## α-PbO2-type germania, [010], [100] shear strain component = +3%
DFT (PBEsol) results
energy relative to the unstrained cell: 4.221 meV/atom
shear stress: 4.872 GPa

## Nb4B2SnTe (P-6m2), +1.2% uniaxial strain along [11-20]
MACE-MPA-0 (machine-learned potential) results
volume: 16 Å³ per atom

## Al₂AgNaS₂Te₂ (C2)
DFT (PBEsol) results
static dielectric constant: 10

## aluminium vanadate (P2/c)
TASK results
remark: doubtful
hole mass (harmonic mean over directions): 1.089 m_e

## Hg₂CdMgS₄ (Pm)
PBEsol+D3(BJ) results
formation energy: -0.8 eV per atom

## caesium dichlorobromide (P6₃/mmc)
DFT (PBEsol) results
calculated band gap: 2.6 eV

## Tl₂Sr₃As₄ (C2/m)
AM05 results
remark: doubtful: it includes the strain energy of another functional's geometry
formation energy: -0.7 eV per atom

## CuRu₂Nb (P4/mmm)
MACE-MPA-0 (machine-learned potential) results
remark: doubtful: it relaxed to a cell whose proportions differ from the given one's by over 8%
volume: 14 Å³ per atom

## CoLaP (I4₁md), +0.8% biaxial strain parallel to (001)
hybrid DFT (HSE06) results
remark: without LO-TO splitting
highest zone-center phonon frequency: 306 cm⁻¹

## Y₂H₂SeS₃ (Pm), +1.5% [010] uniaxial strain
DD-r2SCANH results
calculated band gap: 3.7 eV

## GaCe₃N (Pm3̄m)
HISS results
remark: doubtful
volume: 25 Å³ per atom

## Ga₃InSe₄I₄ (P1)
r2SCAN+D3(BJ) results
calculated band gap: 1.5 eV

## Pt₃RhCa₂ (R3̄m), [11̄00], [0001] shear strain component = +6.75%
PET-OMat-S (machine-learned potential) results
energy relative to the unstrained cell: 14.74 meV/atom
shear stress: 3.745 GPa

## TiBi₂PbO₆ (R3)
MACE-MPA-0 (machine-learned potential) results
elastic constant C44: 12.42 GPa
Poisson's ratio (Hill average): 0.447
longitudinal speed of sound in a polycrystal: 3.008 km/s
transverse speed of sound in a polycrystal: 0.929 km/s
elastic Debye temperature: 125.5 K

## TaNb (Fd-3m)
AM05 results
density of states within about 0.2 eV of the Fermi level: 1.355 states/eV per atom
mean Fermi velocity: 5.624 10⁵ m/s

## Sn5Ge4Si3 (P3m1)
HSEsol results
calculated band gap: 0.0 eV